r2SCAN run on Ta7Mg2H11 (No. 8) finished: density = 11.60 g/cm^3, decomposition energy ΔEd (compound minus competing phases) = 24 meV/atom, atomisation energy per atom = 4.44 eV atom⁻¹, total DOS at the Fermi energy = 0.17 per eV per atom
r2SCAN run on HgMnF4 (I41md) finished: density = 6.26 g/cm^3, decomposition energy ΔEd (compound minus competing phases) = 123 meV/atom, atomisation energy per atom = 3.43 eV atom⁻¹
r2SCAN run on Pb2PtI (No. 166) finished: density = 10.24 g/cm^3, decomposition energy ΔEd (compound minus competing phases) = 110 meV/atom, atomisation energy per atom = 3.49 eV atom⁻¹, total DOS at the Fermi energy = 0.28 per eV per atom
r2SCAN run on Cs2AgMnF6 (I4/mmm) finished: density = 5.17 g/cm^3, decomposition energy ΔEd (compound minus competing phases) = 51 meV/atom, atomisation energy per atom = 3.94 eV atom⁻¹
r2SCAN run on MnLi2N2 (No. 164) finished: density = 3.89 g/cm^3
r2SCAN run on CaEu(CO3)2 (R-3) finished: density = 3.92 g/cm^3, decomposition energy ΔEd (compound minus competing phases) = 25 meV/atom, atomisation energy per atom = 6.04 eV atom⁻¹
r2SCAN run on NaTl2In (Fm-3m) finished: density = 8.41 g/cm^3, atomisation energy per atom = 2.03 eV atom⁻¹, total DOS at the Fermi energy = 0.38 per eV per atom
r²SCAN+rVV10 run on MnNiP (P-62m) finished: density = 6.87 g/cm^3, decomposition energy ΔEd (compound minus competing phases) = -63 meV/atom, atomisation energy per atom = 4.63 eV atom⁻¹, total DOS at the Fermi energy = 0.25 per eV per atom
PBE run on TlHo (No. 63) finished: density = 10.78 g/cm^3, decomposition energy ΔEd (compound minus competing phases) = 22 meV/atom, total DOS at the Fermi energy = 0.83 per eV per atom
r2SCAN run on tetragonal CrB finished: density = 6.33 g/cm^3, atomisation energy per atom = 5.26 eV atom⁻¹, total DOS at the Fermi energy = 0.47 per eV per atom; vs experimental value: density = 6200 kg/m³ (tetragonal)
r2SCAN run on ZrNTe (R-3m) finished: density = 6.03 g/cm^3, decomposition energy ΔEd (compound minus competing phases) = 52 meV/atom, atomisation energy per atom = 5.57 eV atom⁻¹, total DOS at the Fermi energy = 0.41 per eV per atom
PBE run on SnCdNa2 (No. 194) finished: density = 4.07 g/cm^3, decomposition energy ΔEd (compound minus competing phases) = -44 meV/atom, atomisation energy per atom = 1.74 eV atom⁻¹, total DOS at the Fermi energy = 0.079 per eV per atom